DFT results

| crystal | symmetry | case | theory | remark | result |
|---|---|---|---|---|---|
| bare Ge(100) slab with buckled Ge–Ge dimers in p(2×2) periodicity | - | reaction SiCl4 → SiCl3* + Cl*, A = 1.28 nm² per cell | optB88-vdW//r²SCAN+rVV10 | r2SCAN+rVV10 missed its lab check on barriers; a lower path may exist | activation energy E_a referenced to the adsorbed state 0.50 eV; E_TS − E(separated reactants) -0.03 eV |
| pair of neutral Cl and As atoms in vacuum | - | lowest-energy state found, with respect to the isolated atoms | scalar-relativistic r²SCAN | not checked against measurements | interaction energy at a separation of 0.2 Å 10481.5 eV; interaction energy at a separation of 0.25 Å 6444.1 eV; interaction energy at a separation of 0.3 Å 4166.0 eV; interaction energy at a separation of 0.35 Å 2835.2 eV; interaction energy at a separation of 0.4 Å 2021.4 eV; interaction energy at a separation of 0.45 Å 1491.5 eV |
| Rh on Mo's site in free-standing monolayer 2H-MoTe2 | - | - | HSE | a hybrid suits the metal reservoir poorly; not checked against measurements | energy to form the neutral defect, taking Rh(fcc) and Mo(bcc) as reference states 0.86 eV |
| O(2×1)/Mo(110) with threefold-hollow adsorption at θ_O = 0.5 | - | C atom (bonded to 2 H, C and S) of intact adsorbed BuSH, at a coverage of 0.89/nm² | r²SCAN ΔSCF on r²SCAN+rVV10 geometries | not checked against measurements; at best metastable, as a reacted form is lower | core-level C 1s binding-energy shift (relative to C bonded to 2 H, C and S in gaseous BuSH, after adding the adsorbate-free surface's work function) -0.91 eV; initial-state part of the C 1s shift (relative to C bonded to 2 H, C and S in gaseous BuSH, after adding the adsorbate-free surface's work function) 1.40 eV; final-state (screening) part of the C 1s shift (relative to C bonded to 2 H, C and S in gaseous BuSH, after adding the adsorbate-free surface's work function) -2.31 eV |
| Si(100)-p(2×2) (clean, buckled dimers) | - | surface Si atom (bonded to 3 Si, and to Si of the adsorbate; 0.4 Å below the adsorbate-free surface's top heavy atom; one of 2 alike) beside reacted SiCl2 (split into ClSi (on Si) and Cl (on Si)), at a coverage of 0.85/nm² | HSE06 ΔSCF on r²SCAN+rVV10 geometries | its lab check passed, but had no case like this; other products may be lower | Si 2p3/2 XPS binding energy referred to the vacuum level of the surface before adsorption and calibrated to a single measured peak 104.63 eV; binding energy offset of the silicon 2p3/2 photoemission peak from the substrate's own peak 0.34 eV |
| polar orthorhombic (Pca21) HfO2 with Si on 6.25% of the cation sites | - | (001) film, -2% biaxial strain, Hf30Si2O64 SQS cell, single domain, axis 1 = long axis, axis 3 ∥ P (fluorite reference) | r²SCAN+rVV10 | not checked against measurements | d33,f along the film normal -2.39 pm/V |
| NH2/NH-terminated amorphous Si3N4 (4.3 NH2/nm², 4.3 NH/nm²) | - | reaction N-H* + Hf(MeCp)2Me(OMe) → N-Hf(MeCp)2(OMe)* + CH4 (Hf(MeCp)2Me(OMe) = methoxo(methyl)bis(methylcyclopentadienyl)hafnium) at a full inhibitor layer of acetylacetone (enol) (bound by Hacac + NH2* → C5H7O2* + NH3; 3.4 per nm²), less one molecule per cell,, A = 1.16 nm² per cell | HSE06-D3(BJ)//r²SCAN+rVV10 | not checked against measurements; its edge-sharing tetrahedra may be unusually reactive; one patch of a glass that a learned potential made; the separated products may be too high; the slab has a lower form | reaction energy including product desorption, relative to the separated reactants -0.05 eV |
| Al6Re | Cmcm | Al-Re divacancy | r²SCAN | not checked against measurements; a lower path may exist; may depend on the cell's size; uses lower magnetic states in which it wasn't relaxed | migration volume for diffusion along [100] 1.1 Å³; Vineyard attempt frequency along a 360 THz; magnitude of the imaginary frequency at the saddle point for migration along a 3.0 THz |